MgTi2O2(PO4)2 (P21/c), vanadium on the magnesium site | r²SCAN with HSE06 band edges (remark: further charges may be stable) | ZPL (e⁻ capture at q = +2): 2.71 eV | reorganisation energy λ for electron capture by a centre of charge +2: 0.97 eV | mean energy of the phonons coupled to electron capture by a center of charge +2: 77 meV | lower bound on the electron–phonon coupling strength (Huang–Rhys S) for electron capture at defect charge +2: 12.7 | classical barrier for nonradiative electron capture in the +2 charge state: 0.77 eV | photoluminescence peak energy for radiative recombination of a conduction-band electron with the defect in charge state +2: 1.73 eV
platinum tetrafluoride (PtF4) (Fdd2), sulfur on the fluorine site, 16b position, fractional coordinates 0.12, 0.09, 0.26 | r²SCAN with HSE06 band edges | ZPL (h⁺ capture at q = -1): 3.06 eV | reorganization energy for hole capture by the q = -1 defect: 0.73 eV | mean phonon energy Eph for capture of a hole by the -1 charge state: 38 meV | luminescence peak if a centre of charge -1 captures a hole radiatively: 2.33 eV | full width at half maximum of the emission band at 300 K for hole capture at charge -1: 0.49 eV
Bi12TiO20 (I23), Sn on Bi's site | r²SCAN with HSE06 band edges | ZPL (h⁺ capture at q = -1): 1.79 eV
zinc-blende InP (F-43m), Fe on In's site | HSE06 | ZPL (e⁻ capture at q = 0): 0.84 eV | reorganisation energy λ for electron capture by a centre of charge 0: 0.15 eV | mean energy of the phonons coupled to electron capture by a center of charge 0: 32 meV | photoluminescence peak energy for radiative recombination of a conduction-band electron with the defect in charge state 0: 0.69 eV | emission bandwidth at 300 K for electron capture by a center of charge 0: 0.22 eV
Ba4B2ON4 (Cmce), N on B's site | r²SCAN with HSE06 band edges (remark: further charges may be stable) | ZPL (e⁻ capture at q = +2): 2.20 eV
La4Zr3O12 (P1), niobium on the zirconium site, Wyckoff position 1a (0.72, 0.41, 0.88) | r²SCAN with HSE06 band edges | ZPL (h⁺ capture at q = 0): 4.17 eV | reorganization energy for hole capture by the q = 0 defect: 1.10 eV | mean phonon energy Eph for capture of a hole by the 0 charge state: 63 meV | Huang–Rhys factor (lower bound) for hole capture in the 0 charge state: 17.4 | classical barrier ΔEb for non-radiative hole capture in the 0 charge state: 2.15 eV | luminescence peak if a centre of charge 0 captures a hole radiatively: 3.07 eV
Sr2NbN3 (C2/c), niobium self-interstitial | r²SCAN with HSE06 band edges | ZPL (e⁻ capture at q = +3): 1.76 eV
monoclinic zirconium dioxide, titanium at an interstitial site | DD-RSH-CAM | ZPL (h⁺ capture at q = +3): 3.16 eV | reorganization energy for hole capture by the q = +3 defect: 1.41 eV | mean phonon energy Eph for capture of a hole by the +3 charge state: 68 meV | Huang–Rhys factor (lower bound) for hole capture in the +3 charge state: 20.8 | classical barrier ΔEb for non-radiative hole capture in the +3 charge state: 0.55 eV | luminescence peak if a centre of charge +3 captures a hole radiatively: 1.75 eV
RbNa2TmF6 (R3), Ho on Na's site, site 3a at 0 0 0.22 | r²SCAN with HSE06 band edges | ZPL (h⁺ capture at q = +1): 6.94 eV | reorganization energy for hole capture by the q = +1 defect: 1.77 eV | mean phonon energy Eph for capture of a hole by the +1 charge state: 33 meV | Huang–Rhys factor (lower bound) for hole capture in the +1 charge state: 53.1 | classical barrier ΔEb for non-radiative hole capture in the +1 charge state: 3.79 eV | luminescence peak if a centre of charge +1 captures a hole radiatively: 5.17 eV
yttrium metaborate (YB3O6) (Ibam), vanadium on the yttrium site | r²SCAN with HSE06 band edges | ZPL (h⁺ capture at q = -1): 3.61 eV | reorganization energy for hole capture by the q = -1 defect: 1.16 eV | mean phonon energy Eph for capture of a hole by the -1 charge state: 82 meV | Huang–Rhys factor (lower bound) for hole capture in the -1 charge state: 14.2 | classical barrier ΔEb for non-radiative hole capture in the -1 charge state: 1.30 eV | luminescence peak if a centre of charge -1 captures a hole radiatively: 2.45 eV
Te2SeO7 (Pmn21), tellurium self-interstitial | r²SCAN+rVV10 with HSE06 band edges (remark: further charges may be stable) | ZPL (h⁺ capture at q = 0): 2.28 eV | reorganization energy for hole capture by the q = 0 defect: 0.93 eV | luminescence peak if a centre of charge 0 captures a hole radiatively: 1.35 eV | full width at half maximum of the emission band at 300 K for hole capture at charge 0: 0.58 eV
barium magnesium carbonate (BaMg(CO3)2) (R-3c), terbium on the barium site | r²SCAN with HSE06 band edges (remark: further charges may be stable) | ZPL (h⁺ capture at q = -1): 4.70 eV | reorganization energy for hole capture by the q = -1 defect: 2.20 eV | mean phonon energy Eph for capture of a hole by the -1 charge state: 82 meV | classical barrier ΔEb for non-radiative hole capture in the -1 charge state: 0.70 eV | luminescence peak if a centre of charge -1 captures a hole radiatively: 2.49 eV | full width at half maximum of the emission band at 300 K for hole capture at charge -1: 1.04 eV